formula, symmetry, theory, result
cubic Cr6RuSi, "Pm-3, No. 200", r2SCAN, ⟨V_Bader⟩(Cr) 11.1 Å3; ⟨V_Bader⟩(Ru) 18.2 Å3; ⟨V_Bader⟩(Si) 15.8 Å3
monoclinic AgPtTe4, "P2/m, No. 10", r2SCAN+rVV10, ⟨V_Bader⟩(Ag) 20.1 Å3; ⟨V_Bader⟩(Pt) 20.9 Å3; ⟨V_Bader⟩(Te) 28.6 Å3